the reaction RuCl4* + H* → RuCl3* + HCl* on Ru(0001); optB88-vdW//rev-vdW-DF2 (remark: the same calculation in rev-vdW-DF2 missed its lab check; probably too high; only an estimate, as no saddle converged; the top lies below the separated reactants or products); reaction barrier referenced to the separately adsorbed reactants: 1.73 eV